Computed values

Task: estimate the DFT (r2SCAN) result for MgGeSe2 [P4/mmm].
Answer: formation energy -0.79 eV per atom

Task: estimate the DFT (r2SCAN) result for In2S3 [R-3c] (+0.5% uniaxial strain along [11-20]).
Answer: orientationally averaged effective hole mass (harmonic average) 0.714 m₀, strain energy 0.139 meV atom⁻¹ and axial stress under uniaxial loading (tensile positive) 0.418 GPa

Q: What does DFT (PBEsol) give for Mo3Ta4 [C2/m] (+1% biaxial strain in the (001) plane)?
A: The calculated band gap E_g is 0.00 eV.

Q: What does PET-OMat-S (machine-learned potential) give for Co3ReHf2 [P63/mmc]?
A: The lowest optical phonon frequency at Γ (imaginary shown as negative) is 59.80 cm-1.